Computed values

When the aqueous [In(NH2OH)(OH)(H2O)4]²⁺ ion (octahedral, singlet, ligand bound by 1 O on N, protonated at amine N; ligand, in any protonation state: hydroxylamine) is calculated with ωB97M-V/SMD//B3LYP-D4 with no outer waters, the intrinsic atomic orbital charge on In is 1.66 e, the intrinsic atomic orbital charge on the NH2OH ligand is 0.21 e, the mean intrinsic atomic orbital charge per water ligand is 0.18 e, the intrinsic atomic orbital charge on the hydroxide ligand is -0.58 e and the intrinsic atomic orbital charge on the most positive H is 0.445 e. We ran ωB97M-V/SMD//B3LYP-D4 with no outer waters on aqueous [In(C6H4O2)2(H2O)2]⁻ (octahedral, singlet, ligand bound by 4 phenolic O; ligand, in any protonation state: catecholate) and found that its intrinsic atomic orbital charge on In is 1.53 e, its mean intrinsic atomic orbital charge per catecholate ligand is -1.40 e, its mean intrinsic atomic orbital charge per water ligand is 0.14 e and its intrinsic atomic orbital charge on the most positive H is 0.430 e.